First-principles data

Q: What does r²SCAN+rVV10 give for a freestanding (001)-oriented monoclinic HfO2 (P21/c) thin film with a thickness of 6 cation layers (+1.5% in-plane biaxial strain, unpassivated) (remark: this method missed its lab check)?
A: The cation interlayer relaxation Δd_1,2 vs. bulk (counted from the surface inward, top and bottom averaged) is 1.7 %, the cation interlayer relaxation Δd_2,3 vs. bulk (counted from the surface inward, top and bottom averaged) is 1.3 % and the cation interlayer relaxation Δd_3,4 vs. bulk (counted from the surface inward, top and bottom averaged) is 1.0 %.

Q: What does optB88-vdW//rev-vdW-DF2 give for Ta(NH3)F4* dissociation to Ta(NH3)F3* + F* over ε-TaN(10-11) with N termination (remark: this method puts whole depositions too far uphill)?
A: The energy of reaction with all species adsorbed separately is -0.48 eV.

Task: estimate the r2SCAN result for 3C-SiC (F-43m) with P on 3.12% of the C sites (1.5×10²¹ cm⁻³) (periodic array of neutral dopants, at the undoped r2SCAN lattice, no spin-orbit coupling) (remark: not checked against measurements).
Answer: rms electron–impurity matrix element times supercell volume at momentum transfer 1.44 Å⁻¹, 0.00 eV from the band edge 61 eV Å³

Task: estimate the CCSD(T)//PBE0-D3(BJ) result for the gas-phase reaction AlMe2(CF3) → AlMe2 + CF3 (remark: not checked against measurements).
Answer: BDE at 298 K 345.8 kJ mol⁻¹

Task: estimate the r²SCAN+rVV10 on rescaled r²SCAN geometries result for one F atom captured by the Si monovacancy in Mo3Si (Pm-3n, no. 223) (nearest neighbors of F: 5 Mo) (remark: not checked against measurements).
Answer: binding energy of interstitial fluorine to the vacancy excluding ZPE (positive for attraction) 3.24 eV and Eb(F–vacancy) for interstitial F (positive = bound, incl. r²SCAN ZPE) 3.26 eV

Q: What does LAK + Landauer transport give for the Σ93 (825)[11-2] symmetric tilt grain boundary in fcc Cu (remark: the same calculation in r2SCAN missed its lab check)?
A: The Sharvin-corrected specific resistance is 0.130 fΩ m², the electron reflection coefficient R (mean) is 13.0 % and the conductance per area from the Landauer formula is 0.9985 ×10¹⁵ S/m².

Task: estimate the r²SCAN+rVV10 result for a 3-atom Ag cluster on W(110) (lowest flat-lying form).
Answer: shortest Ag-Ag distance in the cluster 2.90 Å, d_min(W_surf) 2.70 Å, cluster charge by Bader (QTAIM) partitioning -0.57 e, sum of the Hirshfeld spin moments of the cluster atoms 0.0 μB and E_adh (vs. isolated cluster at its as-adsorbed geometry, positive if bound) 7.21 eV

Q: What does r2SCAN give for an O atom (neighbours Zn at 1.97 Å (which has 5 O), Zn at 1.97 Å (4 O), Zn at 2.00 Å (4 O); H at 2.26 Å; 2.26 Å from the defect) with the most spin in its sphere at interstitial H (charge 0; as H on metal; nearest metals Zn at 1.8 Å, Zn at 1.9 Å, Zn at 2.9 Å, Zn at 2.9 Å and Ga at 3.2 Å) in amorphous indium gallium zinc oxide with an atomic ratio of In:Ga:Zn = 1:1:4 (remark: a learned potential made the glass; this form is never the stable one in HSE06)?
A: The Ns↑ − Ns↓ in the atom's PAW sphere is 0.008 electrons and the p spin population ρp inside the atom's PAW sphere is 0.240 electrons.

Task: estimate the r²SCAN+rVV10//rev-vdW-DF2 result for C2H6* → 2 CH3* on Ir(211) (remark: not checked against measurements).
Answer: energy of reaction with all species adsorbed separately -1.01 eV

Q: What does r²SCAN+rVV10 give for N2O adsorbed on the clean m-ZrO2(-111) surface (molecularly adsorbed at 0.75 per nm²)?
A: The E_def,surf is 0.03 eV, the ΔE_def of the adsorbate is 0.01 eV, the adsorbate-surface interaction energy E_int at the adsorbed geometry is -0.58 eV, the non-local van der Waals contribution to the adsorption energy is -0.17 eV, the change in zero-point energy upon adsorption is 0.03 eV and the highest harmonic ν̃ of the adsorbate is 2366 cm^-1.

Q: What does PBE0-D3(BJ)//ωB97X-D3(BJ) give for the gas-phase electron-impact dissociative ionization e + TaH2Cl2 → TaHCl2⁺ + H + 2e (remark: not checked against measurements)?
A: The 0 K thermochemical limit for the reaction is 10.69 eV.

Q: What does r²SCAN+rVV10 give for a top Al atom (originally bonded to 3 F and 3 O) carrying 3 hfac (the surface has 3 F fewer) on fluorinated α-Al2O3(0001), with 10.2 F per nm² (in a rebuilt form of the surface, 1.37 nm² cell) (remark: a state may be metastable; crowded by its periodic images; the starting site has a lower form; the surface has many rebuilt forms, and lower ones may exist)?
A: The Bader partial charge on the aluminum atom is 2.62 e, the combined Bader charge of the ligands is -2.61 e, the outward displacement of the Al atom is 2.48 Å, the shortest surface bond of the Al atom is 1.76 Å and the remaining surface coordination of the Al atom, ligands excluded is 1.

Q: What does transition-state theory on ωB97M(2)//PBE0-D3(BJ) with Lindemann falloff give for the gas-phase reaction BH2N(C(CH3)(NCH3))(CH3) → CH3NC(CH3)NCH2 + BH3 (remark: the same calculation in ωB97M-V missed its lab check on main-group rates; the saddle lies below the separated products)?
A: The upper-limit log10 k (k in s⁻¹) at 300 °C with 100 Pa of N2 as bath gas is -6.1.

Q: What does scalar-relativistic r²SCAN give for an isolated pair of neutral Na and K atoms (lowest electronic state found, relative to the separate atoms) (remark: not checked against measurements)?
A: The interaction potential at an internuclear distance of 2.6 Å is 0.094 eV and the interaction potential at an internuclear distance of 2.8 Å is -0.156 eV.

Task: estimate the BEEF-vdW on rescaled rev-vdW-DF2 geometries result for tungsten incorporated at one Si lattice site 3.0 Å beneath the NiSi2(111) surface (Si-terminated) (W shifts off the site during geometry optimization) (remark: the same calculation in rev-vdW-DF2 missed its lab check on pure metals).
Answer: substitution energy of W for Si relative to bulk W and bulk Si 1.38 eV and impurity segregation energy, E(this site) − E(same site type 4.6 Å deep) 0.10 eV

Task: estimate the r²SCAN+rVV10 result for the coincidence interface of Mo(110) with Ru(0001) (15:16 lattice match, 24.7° rotation, strains of 3% and 0.9% in Ru) (remark: not checked against measurements; an idealized interface).
Answer: W_sep for cleavage within the Mo, interfacial Mo layer left on the interface 6.69 J/m^2